Calculated properties

r2SCAN run on CaLaMg₂Au₄ in P4/mmm, No. 123 finished: CIELAB lightness = 83, a* = 3, CIELAB b* = 9, C* value in CIELAB color space = 10
r2SCAN run on LaNi₂Sn₂ in P2₁/m, No. 11 finished: CIELAB lightness = 72, a* = 0.00, CIELAB b* = 4, C* value in CIELAB color space = 4
r2SCAN run on SrRh₂GeAs in I4mm, No. 107 finished: CIELAB lightness = 75, a* = 2, CIELAB b* = 5, C* value in CIELAB color space = 5
r2SCAN run on YSc₂MgAu₄ in R3̄m, No. 166 finished: CIELAB lightness = 77, a* = 2, CIELAB b* = 11, C* value in CIELAB color space = 11
r2SCAN run on Ca₂Zn₂Ge₃ in Cmcm, No. 63 finished: CIELAB lightness = 76, a* = 0.00, CIELAB b* = -3, C* value in CIELAB color space = 3
r2SCAN run on Ba2CaAuO6 in Fm-3m finished: CIELAB lightness = 45, a* = -4, CIELAB b* = -6, C* value in CIELAB color space = 7
r2SCAN run on LaAg₃Ga₃ in P2₁/m, No. 11 finished: CIELAB lightness = 81, a* = 0.00, CIELAB b* = 2, C* value in CIELAB color space = 2
r2SCAN run on Sr₂Pd₄ZnAs₃ in P4̄m2, No. 115 finished: CIELAB lightness = 78, a* = -2, CIELAB b* = 18, C* value in CIELAB color space = 18
r2SCAN run on CaY₃In₄ in R3̄m, No. 166 finished: CIELAB lightness = 82, a* = -1, CIELAB b* = -3, C* value in CIELAB color space = 4
r2SCAN run on TiTaMn₄ in F4̄3m, No. 216 finished: CIELAB lightness = 81, a* = 1, CIELAB b* = 0.00, C* value in CIELAB color space = 1
r2SCAN run on LaRhZnGe₂ in I4̄m2, No. 119 finished: CIELAB lightness = 76, a* = -1, CIELAB b* = 1, C* value in CIELAB color space = 2
r2SCAN run on Mo₂Rh₃Pt₃ in Pm, No. 6 finished: CIELAB lightness = 85, a* = 0.00, CIELAB b* = -4, C* value in CIELAB color space = 4